Simulation summary

PBE predicts that hexagonal InGa2N3 (P6_3mc) has a C33 of 309.6 GPa, a C44 of 65.54 GPa, an isotropic Poisson ratio (VRH) of 0.274, an empirically estimated Vickers hardness of 11.86 GPa, a longitudinal acoustic velocity (polycrystalline average) of 6.367 km/s and a vt (polycrystal) of 3.552 km/s. GFN1-xTB (tight binding) predicts that orthorhombic B3PAs2 (Imm2) has a directional harmonic mean hole mass ⟨1/mh*⟩⁻¹ of 0.212 m_e. B3LYP predicts that GeSiAs2O (Cc) has a computed E_gap of 1.92 eV. PBEsol predicts that tetragonal ZrNbCN (P4/mmm) ((001) plane strained biaxially by +1%) has a density of states within about 0.2 eV of the Fermi energy of 0.367 states/eV per atom, a Fermi-surface average of vF of 7.741 10⁵ m/s, an E_strained − E_unstrained of 4.694 meV atom⁻¹ and an average in-plane normal stress (+ tensile, − compressive) of 6.509 GPa. rev-vdW-DF2 predicts that trigonal GaB5N4As2 (P3m1) has a formation energy from the elements of -0.52 eV/atom. PBE gives ZnSnN2 (R-3m) (on the lattice of ZnGeN2) an avg. NN distance rNN of 2.141 Å and an average nearest-neighbor distance at the 6-coordinate Sn site of 2.136 Å. r²SCAN predicts that InAlO3 (R32) (+2.25% uniaxial strain along [0001], other dimensions held) has a computed smallest direct gap of 3.411 eV. WC gives ReO3-type WO3 ((110) plane strained biaxially by -2%) a computed E_gap of 0.53 eV. In experiments on unstrained WO3 (monoclinic, P21/c), the band gap is 2.8 eV.